With r²SCAN on HSE06 geometries, we obtain for the V_O–Al_Zr center in ordered Hf0.5Zr0.5O2 (space group No. 7) (polar orthorhombic phase, Hf and Zr in alternate (001) planes, charge +2, spin 1/2, on the O site with 2 Hf and 2 Zr at a mean 2.19 Å, about C1 symmetry, nucleus: Hf with 7 O at 2.02 to 2.34 Å, 2.34 Å from the atom with the most spin) a net spin on the atom (in its Voronoi cell) of -0.006 electrons.

With DFT-r2SCAN, we obtain for a Zn atom (bonded to 4 O and 1 H; to 4 O without the defect; 2.13 Å from the defect) at interstitial H (charge -1; as H on metal; nearest metals Ga at 1.6 Å, Zn at 2.1 Å, In at 3.1 Å, Zn at 3.2 Å and In at 3.3 Å) in amorphous mixed oxide of indium, gallium and zinc in the atomic proportions 3:1:2 (remark: such values missed their lab check; a learned potential made the glass; usually not the lowest form at this charge; includes a lasting rearrangement of the glass) a quadrupole coupling C_Q of ⁶⁷Zn of 21.5 MHz and a field-gradient asymmetry η of 0.52.

With r²SCAN-D4//ωB97X-D3(BJ), we obtain for dissociative electron attachment to gas-phase NiS yielding S⁻ and Ni (remark: not checked against measurements; an electronic state is unsure) a thermochemical threshold energy at 0 K of 1.77 eV.

With PBE0-D3(BJ), we obtain for the gas-phase reaction InEt2(hmds) → InHEt(hmds) + C2H4 (hmds: bis(trimethylsilyl)amido) (remark: not checked against measurements) an activation enthalpy at 298 K (one step) of 174.6 kJ/mol and an activation entropy at 298 K and 1 bar (one step) of -14 J/(mol K).

With r²SCAN+rVV10//rev-vdW-DF2, we obtain for P/β-Mo2N(001) (atomic adlayer, Mo/N-terminated substrate) (A = 1.08 nm²) (remark: not checked against measurements) a mean formation energy per adsorbate (18.5 per nm², against PH3(g) and H2(g)) of -0.61 eV.

With DFT-PBEsol, we obtain for ZrO2 in the tetragonal P42/nmc structure with In replacing 6.25% of the cations, charge-balanced by vacancies on 1.56% of the O sites (Zr30In2O63 SQS supercell, one configuration, matched to the polar phase's (111) plane at -2% biaxial strain, own lowest-energy orientation) (remark: not checked against measurements) a shortest edge of the pseudocubic cell of 5.070 Å, a middle edge of the pseudocubic cell of 5.074 Å and a longest edge of the pseudocubic cell of 5.192 Å.

Calculations on the N_O–F_O center in α-Al2O3 (energetically preferred configuration in each charge state) with DFT-r2SCAN (remark: not checked against measurements) yield a relaxation volume (charge +1, Fermi level at the valence band top) of 4.0 Å³ and a relaxation volume (charge +1, Fermi level at the conduction band bottom) of 11.9 Å³.

With scalar-relativistic PBE0, we obtain for an isolated system of one neutral neon atom and one neutral zinc atom (lowest-energy electronic solution found, head-on encounter, energy as ECM) (remark: not checked against measurements) a distance of closest approach (at 1000 eV) of 0.4179 Å and a distance of closest approach (at 3000 eV) of 0.2741 Å.

Calculations on an O atom (bonded to 1 In, 1 Ga and 1 Zn at 1.84 to 2.07 Å) in amorphous InGaZnO4 of low density (5.53 g/cm³) (defect-free, quenched sample 2) with r²SCAN with semicore states (remark: such values missed their lab check; a learned potential made the glass) yield a quadrupole coupling C_Q of ¹⁷O of 4.23 MHz.

With rev-vdW-DF2//r²SCAN+rVV10, we obtain for a neutral Zn atom on Ga's site in clean cation-polar (A) GaAs(111)-2×2 surface (surface supercell of 1.66 nm²) (remark: r2SCAN+rVV10 missed its lab check; a carrier lies partly on the slab's underside) a segregation energy from the fifth atomic layer to the top atomic layer (negative if favourable) of -0.17 eV and a segregation energy from the fifth atomic layer to the third atomic layer (negative if favourable) of -0.06 eV.

With DFT-r2SCAN, we obtain for an In atom (neighbours O at 2.06, 2.11, 2.14, 2.20 and 2.24 Å; nearest metal Zn at 2.94 Å; 4.86 Å from the defect) at an O vacancy (charge +1; the missing O was bonded to 1 In and 2 Ga; nearest metals Ga at 1.5 Å, Ga at 1.8 Å, In at 2.2 Å, Ga at 3.4 Å and In at 3.4 Å) in amorphous In-Ga-Zn oxide (In:Ga:Zn = 1:4:1) (remark: a learned potential made the glass; this form is never the stable one in HSE06) a net s spin on the atom (in its PAW sphere) of 0.002 electrons, a net p spin on the atom (in its PAW sphere) of 0.001 electrons and a net d spin on the atom (in its PAW sphere) of 0.001 electrons.

With r²SCAN+rVV10, we obtain for one NH3 molecule in phosphosilicate glass (PSG) with P:Si = 1:8 (Si32P4O74 model) (transition-state structure in the ring of 8 Si and 8 O forming one cell's limiting constriction, whose centre lies 1.89 Å from the nearest atom of the undistorted network, shortest contact 1.95 Å from guest H to host O) (remark: the glass is a bond-switching model; a lower path may be missing) a harmonic wavenumber of the guest with the glass held still (7th highest mode) of 590 cm-1, a harmonic wavenumber of the guest with the glass held still (8th highest mode) of 540 cm-1, a harmonic wavenumber of the guest with the glass held still (9th highest mode) of 410 cm-1, a harmonic wavenumber of the guest with the glass held still (10th highest mode) of 350 cm-1 and a harmonic wavenumber of the guest with the glass held still (11th highest mode) of 280 cm-1.

With B2GP-PLYP-D3(BJ)//ωB97X-D3(BJ), we obtain for the gas-phase reaction e + CrOF2 → CrF2 + O⁺ + 2e (remark: not checked against measurements; spin-contaminated) a thermochemical threshold energy at 0 K of 18.28 eV.

With HSE06 on r²SCAN geometries, we obtain for an O atom (bonded to 3 In and 1 Zn at 1.90 to 2.38 Å) in amorphous In-Zn mixed oxide with a molar In-to-Zn ratio of 1:1 (undefected host, quenched structure no. 1) (remark: such values missed their lab check; a learned potential made the glass) a quadrupole coupling C_Q of ¹⁷O of 2.42 MHz.

With ωB97M-V/C-PCM//B3LYP-D4, we obtain for the aqueous reaction H2O2 + Hf(OH)3(NH2) → NH3 + Hf(OH)3(OOH) (undissociated molecules at 1 mol/L in pure water, no explicit solvent) (remark: checked against only a few measurements) a Gibbs energy of reaction at 25 °C of -101.3 kJ/mol.

With PBE0-D3(BJ), we obtain for gaseous TeMe(NiPr2) a dipole moment of 0.89 D, a HOMO energy of -5.76 eV, a calculated HOMO-LUMO gap of 5.23 eV, a zero-point energy of 605.9 kJ/mol, a standard entropy at 298 K of 471 J/(mol K) and a harmonic wavenumber of the strongest infrared band of 3134 cm-1.